A Hf_{Al} center in rhombohedral LAO (charge +1, atom: O with 1 Al at 1.85 Å, 1 Hf at 2.02 Å and 4 La at 2.53 to 3.01 Å, 2.0 Å from the defect) was studied in DFT (r2SCAN), where its Bader charge of O (ground state) equals -1.45 e and its change in the Bader charge of O (from the perfect crystal) equals 0.10 e. A surface O atom (bonded to H and Hf, and to Al of the adsorbate; level with the adsorbate-free surface's top heavy atom) beside intact adsorbed Al(NMe2)3 on OH-terminated amorphous HfO2 (6.7 OH nm⁻²) (θ = 0.84 nm⁻²) was studied in r2SCAN on r2SCAN+rVV10 geometries (remark: one small patch, and a learned potential made the glass; at best metastable, as a reacted form is lower), where its Bader charge of O (ground state) equals -1.41 e and its Bader charge of O (with the core hole, counting its charge) equals -0.85 e. An O atom (bonded to Mo) of intact adsorbed MoO2Cl2 on hydroxylated hexagonal La2O3(0001), with 10.0 OH per nm² (coverage 0.83 per nm²) was studied in r2SCAN on r2SCAN+rVV10 geometries (remark: one of several forms of this termination; the surface is metastable, as it has a lower form; partly dissociated, with a bond stretched by over 18%; a bond of the surface opens), where its Bader charge of O (ground state) equals -0.87 e. A surface O atom (bonded to H and Zn, and to Mg of the adsorbate; accepting an H bond from O; 0.1 Å below the adsorbate-free surface's top heavy atom) beside the adsorbed product of the step O-H* + MgCp2 → O-Mg(C5H5)* + CpH on hydroxylated wurtzite ZnO(10-10), with 3.0 terminal OH, 3.0 bridging OH and 3.0 H2O per nm² of surface (θ = 0.75 nm⁻²) was studied in r2SCAN on r2SCAN+rVV10 geometries (remark: the product may have lower forms), where its Bader charge of O (ground state) equals -1.34 e and its Bader charge of O (with the core hole, counting its charge) equals -0.87 e. Within DFT (r2SCAN), the (V_{O} + Zn_{Ga}) complex in β-gallium(III) oxide in C2/m, No. 12 (defect charge +1, 3-fold O site (O–Ga 1.84–1.94 Å) and 4-fold Ga site (Ga–O 1.84–1.87 Å)) is found to have a Bader charge of O (mean over 2 atoms 4.9 Å from the defect's centre) of -1.31 e. Within r2SCAN on r2SCAN+rVV10 geometries, an O atom (bonded to C and Si, and to Ti of the surface; O-C 1.43 Å, O-Si 1.70 Å, O-surface Ti 2.21 Å) of intact adsorbed Si(OEt)4 on pristine TiN (100) facet (θ = 0.86 nm⁻²) is found to have a Bader charge of O (ground state) of -1.38 e. Within r2SCAN on r2SCAN+rVV10 geometries, a surface O atom (bonded to 5 Mg, and to Cl of the adsorbate; 0.2 Å above the adsorbate-free surface's top heavy atom) beside intact adsorbed ClF3 on pristine MgO (100) facet (θ = 0.71 nm⁻²) (remark: at best metastable, as a reacted form is lower) is found to have a Bader charge of O (ground state) of -1.27 e. Within r2SCAN on r2SCAN+rVV10 geometries, an O atom (in C5H7CuO2; bonded to C and Cu, and to W of the surface) of the adsorbed product of the step Cu(acac)2 → Cu(acac)* + acac* on clean (110) surface of tungsten (θ = 0.88 nm⁻²) (remark: the product may have lower forms) is found to have a Bader charge of O (ground state) of -1.11 e, a Bader charge of O (with the core hole, counting its charge) of -0.74 e and an adsorbate's gain of Bader electrons with the core hole (which overstates the charge transfer) of 0.75. Within r2SCAN on r2SCAN+rVV10 geometries, an O atom (in C5H14OSbSiTe; bonded to C and Sb; accepting an H bond from O) of the adsorbed product of the step O-Sb(OEt)2* + Te(SiMe3)2 → O-Sb(OEt)(Te(SiMe3))* + SiMe3(OEt) (earlier: Sb(OEt)3 binds at O-H and loses OEt as EtOH) on α-cristobalite SiO2(101) with 4.9 Q³ silanols/nm² (θ = 0.61 nm⁻²) (remark: the product may have lower forms) is found to have a Bader charge of O (ground state) of -1.18 e. Within r2SCAN on r2SCAN+rVV10 geometries, an O atom (in O2; bonded to O, and to Ge of the surface; one of 2 alike) of reacted O2 (inserted into a surface Ge-Ge bond) on Ge(100)-(2×1), with one OH and one H on each dimer, and every OH on the same side of the row (coverage 0.78 per nm²) (remark: other products may be lower) is found to have a Bader charge of O (ground state) of -0.62 e and a range of the initial-state O 1s shifts over the like atoms (highest less lowest) of 0.11 eV. Within r2SCAN on r2SCAN+rVV10 geometries, a surface O atom (bonded to H and Zr; accepting an H bond from N; 0.4 Å above the adsorbate-free surface's top heavy atom) beside intact adsorbed (3-aminopropyl)triethoxysilane on OH-terminated m-ZrO2(-111) (4.5 bridging OH nm⁻²) (θ = 0.75 nm⁻²) (remark: a bond of the surface opens) is found to have a Bader charge of O (ground state) of -1.29 e and a Bader charge of O (with the core hole, counting its charge) of -0.79 e. An O atom (in C5H7O2; bonded to C, and to Y of the surface) of reacted acetylacetone (enol) (split into C5H7O2 (on Y) and H (on O)) on clean bixbyite Y2O3(111) surface (θ = 0.52 nm⁻²) was studied in r2SCAN on r2SCAN+rVV10 geometries (remark: other products may be lower), where its Bader charge of O (ground state) equals -1.26 e, its Bader charge of O (with the core hole, counting its charge) equals -0.75 e and its adsorbate's gain of Bader electrons with the core hole (which overstates the charge transfer) equals 0.16. A surface O atom (bonded to Ga, and to Si of the adsorbate; 0.4 Å above the adsorbate-free surface's top heavy atom) beside the adsorbed product of the step O-SiCl3* + H2O → O-SiCl2(OH)* + HCl (earlier: SiCl4 binds at O-H and loses Cl as HCl) on OH-terminated amorphous InGaZnO4 (6.9 OH nm⁻²) (θ = 0.86 nm⁻²) was studied in r2SCAN on r2SCAN+rVV10 geometries (remark: one small patch, and a learned potential made the glass; the surface is metastable, as it has a lower form; the product may have lower forms), where its Bader charge of O (ground state) equals -1.47 e and its Bader charge of O (with the core hole, counting its charge) equals -0.83 e. An O atom (in OH; bonded to H, and to Ga of the surface) of reacted H2O (split into OH (on Ga) and H (on N)) on pristine GaN (10-10) facet (θ = 1.01 nm⁻²) was studied in r2SCAN on r2SCAN+rVV10 geometries (remark: other products may be lower), where its Bader charge of O (ground state) equals -1.29 e, its Bader charge of O (with the core hole, counting its charge) equals -0.79 e and its adsorbate's gain of Bader electrons with the core hole (which overstates the charge transfer) equals 0.29. Si on Hf's site next to Ta on Hf's site in HfZrO4 in Pc (polar orthorhombic phase, Hf and Zr in alternate (001) planes, charge +1) was studied in DFT (r2SCAN), where its Bader charge of O (one atom 4.2 Å from the defect's centre) equals -1.31 e, its Bader charge of Zr (one atom 4.4 Å from the defect's centre) equals 2.67 e and its Bader charge of Zr (one atom 4.5 Å from the defect's centre) equals 2.69 e. The (H_{i} + Zn_{Cu}) complex in copper(I) oxide in Pn-3m, No. 224 (charge 0, atom: O with 3 Cu at 1.82 to 1.92 Å and 1 Zn at 1.95 Å, 1.9 Å from the defect) was studied in DFT (r2SCAN), where its Bader charge of O (ground state) equals -1.14 e and its change in the Bader charge of O (from the perfect crystal) equals -0.04 e.